Within rev-vdW-DF2, XeF2/Al(111), clean surface (coverage 0.91 per nm², reacted: split into Xe (unbound) and 2 × F (on Al), 2 Xe-F bonds opened) is found to have a shortest bond from adsorbate F to surface Al of 1.69 Å.

Within r2SCAN+rVV10, WF6 on unpassivated amorphous Al2O3 (undissociated, 0.90 molecules/nm²) (remark: partly dissociated, with a bond stretched by over 18%; one small patch, and a learned potential made the glass; at best metastable, as a reacted form is lower in r2SCAN+rVV10) is found to have a shortest bond from adsorbate F to surface Al of 1.75 Å, a shortest bond from adsorbate W to surface O of 1.92 Å and a largest Δr(W–F) upon adsorption of 0.354 Å.